First-principles data

GGA-PBEsol run on Ba2Au2Zn (Immm) finished: lowest optical phonon at the zone centre (negative if imaginary) = 48.88 cm⁻¹, electron-phonon coupling constant λ = 0.391, electrons' mean free path at 300 K = 6.109 nm
r2SCAN+D3(BJ) run on HP1-SiS2 (P21/c), at 8 GPa finished: lowest optical phonon at the zone centre (negative if imaginary) = 106.7 cm⁻¹